Calculated properties

* Tl2TeS3 in Pnma: DD-r2SCANH with spin-orbit coupling Eg^dir − Eg (DD-r2SCANH) 0.12 eV
* magnesium selenide in P4_2/mnm: DD-r2SCANH with spin-orbit coupling Eg^dir − Eg (DD-r2SCANH) 0.00 eV
* Rb3AuSn2O3 in P-3m1: DD-r2SCANH with spin-orbit coupling Eg^dir − Eg (DD-r2SCANH) 0.09 eV
* rhombohedral perovskite cesium germanium chloride: DD-r2SCANH with spin-orbit coupling Eg^dir − Eg (DD-r2SCANH) 0.00 eV